DFT (r2SCAN) run on Ba-Mg-In compound BaMg9In3 in C2/m, No. 12 finished: bulk modulus K = 39 GPa